Computed values

r2SCAN predicts that Sc8AsPBi6 (Immm) (+0.5% biaxial strain in the (100) plane) has a lattice constant a of 8.211 Å, a lattice constant b of 8.385 Å, a lattice constant c of 11.79 Å, a density of 7.037 g/cm³, a mean distance to the nearest neighbour of 2.863 Å and a shortest distance from Bi to its first shell of neighbours of 2.937 Å.